Calculated properties

compound	space group	system	method	remark	result
monoclinic Mg2ZnS3	Cc	native Mg interstitial, in the growth limit that most favours this defect	r²SCAN with HSE06 band edges	further charges may be stable	defect formation energy ΔHD,q (q = +2, EF = EV) -2.40 eV; defect formation energy ΔHD,q (q = +1, EF = EV) 0.69 eV; defect formation energy ΔHD,q (q = 0, EF = EV) 3.44 eV
triclinic Cu3Mn2F12·12H2O(101)	P-1	terminated by FH2O over O, from the bulk band edges	HSE06	-	VBM depth below vacuum 8.3 eV
wolframite InNbO4(010)	-	terminated by 2 O over In	r2SCAN	-	γ_surf 0.9 J/m2
trigonal SrRh2O6(10-10)	P-31m	terminated by half a layer of SrO2 over Rh	r2SCAN	-	γ_surf 1.1 J/m2
B1 PbSe	-	substitutional N on the Se site, in the growth limit that most favours this defect	r²SCAN+rVV10 with HSE06 band edges	-	formation energy (EF = Eg/2) 2.96 eV
sinoite (Si2N2O)	-	N vacancy defect adjacent to substitutional C on the N site	r2SCAN	C_N–v_N(0) can rearrange into a lower defect; C_N–v_N can rearrange into a lower defect; v_N can rearrange into a lower defect	Eb (C_{N} (q = -1) + Vac_{N} (q = +1) ⇌ (C_{N}-Vac_{N}) (q = 0), positive if bound) 1.32 eV
orthorhombic BaS3	P21212	S vacancy defect, Wyckoff position 4c at (0.19, 0.21, 0.59), growth conditions giving the defect its lowest formation energy	r²SCAN+rVV10 with HSE06 band edges	The perfect crystal gains by a distortion that a defect or a carrier set off in another calculation, so it is probably unstable at 0 K, and these numbers are for the undistorted form	formation energy (EF = Eg/2) 0.66 eV
NixMg1−xTa2O6 (x = 0.083)	P42/mnm	chemically disordered alloy	r²SCAN+U	-	mixing enthalpy 0.0 meV atom⁻¹; alloy interaction parameter -0.001 eV per shared site; total spin moment per atom 0.02 μ_B/atom; volumetric mass density 7.86 g/cc; excess volume relative to Vegard's law 0.0 %